Simulation summary

MnPd15Zn4 [P4/mmm] was studied in r2SCAN meta-GGA, where its field gradient Vzz (Mn) equals -0.17 ×10²¹ V/m², its field gradient's asymmetry (Mn) equals 0.00, its quadrupole coupling size (Mn) equals 1.38 MHz and its highest NQR line (Mn) equals 0.415 MHz.
Within r2SCAN+rVV10, Ba4ZrSe6 [R-3c] is found to have a mean Bader basin volume (Ba) of 28.0 Å³, a mean Bader basin volume (Zr) of 13.5 Å³ and a mean Bader basin volume (Se) of 37.0 Å³.
Within r2SCAN meta-GGA, YMgPt2Al2 [P-3m1] is found to have a states at the Fermi level per eV per atom of its element (Y 4d) of 0.76, a states at the Fermi level per eV per atom of its element (Pt 5d) of 0.21 and a states at the Fermi level per eV per atom of its element (Al 3p) of 0.55.
Mg2Mn3O8 [P63mc] was studied in r2SCAN+U, where its mean electron mass equals 1.50 m_e.
Mg4Ag2Zn [R-3m] was studied in r2SCAN meta-GGA, where its interband ε2 (3 eV) equals 4.4 and its interband ε2 (5 eV) equals 1.5.
La2Cu6Si3 [P-62m] was studied in r2SCAN meta-GGA (remark: metallic, and in good metals electrons carry most of the heat), where its bulk over shear modulus equals 2.70, its longitudinal sound speed equals 4.79 km/s, its transverse sound speed equals 2.38 km/s, its mean sound speed equals 2.67 km/s, its Debye temperature equals 308 K and its minimum lattice thermal conductivity equals 0.80 W/(m K).
Within r2SCAN meta-GGA, KLiP2O6 [C2/c] is found to have an electrons per atom (filled shells, K 3p) of 6.0, a band centre from the valence band top (filled shells, K 3p) of -10.64 eV, an electrons per atom (filled shells, P 3p) of 1.2, a band centre from the valence band top (filled shells, P 3p) of -5.29 eV, an electrons per atom (filled shells, O 2p) of 5.1 and a band centre from the valence band top (filled shells, O 2p) of -2.56 eV.
Within r2SCAN+rVV10, KBe2GaCl6 [C2/c] is found to have a volume of 23.0 Å³/atom.